Simulation summary

When Hg<sub>2</sub>AsCl (No. 160) is calculated with LDA, the formation energy from the elements is -0.21 eV atom⁻¹.
When LaCa<sub>2</sub>CP (No. 99) is calculated with r2SCAN, the lattice parameter a is 4.615 Å, the cell length c is 6.015 Å, the ρ<sub>calc</sub> is 3.397 g/cm3, the mean nearest-neighbor separation is 2.486 Å, the shortest La nearest-neighbour distance is 2.248 Å and the longest La bond length in the first coordination shell is 2.248 Å.